InAl4Bi2Sb3 in I-4m2 | HSE06+D3 | theoretical least direct gap 1.16 eV | density 5.55 g/cm³ | energy above competing phases 45 meV/atom
GaCuSi₂As₄ in No. 121, temperature: 300 | r²SCAN | lattice thermal conductivity along c at 300 K by the Boltzmann equation in r2SCAN 25.00 W/(m K)